Within PBEsol, MnPtBr6 in No. 148 (remark: not the ground state) is found to have a total magnetic moment per atom of 0.62 μB per atom.

HfAg2In in No. 216 was studied in PBEsol, where its heat of formation equals -0.02 eV per atom.

TiMoGeC3 in No. 156 (+1.6% biaxial strain in the (0001) plane) was studied in PBEsol, where its N(E) within ~0.4 eV of EF equals 0.211 states/eV per atom, its strain energy equals 7.171 meV per atom and its average in-plane stress (tensile positive) equals 5.516 GPa.

Within MGGAC, Al4NP2As in No. 160 is found to have a direction-averaged hole mass mh (harmonic mean) of 0.409 mₑ.